Simulation summary

La2Co2Sn (No. 15)
functional: r2SCAN
bulk modulus B0: 59 GPa

Sr8Mg (No. 139)
functional: r2SCAN
bulk modulus B0: 13 GPa

YPd2GaSi (P4/nmm)
functional: r2SCAN
bulk modulus B0: 131 GPa

Ta6PtSn (Pm-3)
functional: r2SCAN
bulk modulus B0: 212 GPa

ZnV2S4 (No. 46)
functional: r2SCAN
bulk modulus B0: 94 GPa

ScRu2Si2 (I4/mmm)
functional: r2SCAN
bulk modulus B0: 175 GPa

Mg5Zn (No. 8)
functional: r2SCAN
bulk modulus B0: 43 GPa

Mn2GaCr3Se8 (No. 166)
functional: r2SCAN
bulk modulus B0: 72 GPa

Bi2CoTiO6 (No. 146)
functional: r²SCAN+U
bulk modulus B0: 103 GPa

Na2Hg(CO3)2 (No. 148)
functional: r2SCAN
bulk modulus B0: 64 GPa

Sr2Zn7Ga (No. 115)
functional: r2SCAN
bulk modulus B0: 57 GPa

Zn(NH3)2Se4 (No. 4)
functional: r²SCAN+rVV10
bulk modulus B0: 19 GPa